[r²SCAN+rVV10] clean, 2×1-reconstructed (001) face of silicon, band of the symmetric Si-Cl stretch of Cl bonded to Si (one mode per cell) at the reacting site after the step SiH2Cl2(g) → SiHCl2* + H* (at neighbouring atoms of two dimers in one row (bare Ge and bare Ge)), simulation cell of 2.4 nm² (remark: the product may have lower forms): harmonic frequency ω = 512 cm⁻¹, harmonic frequency with H replaced by D = 499 cm⁻¹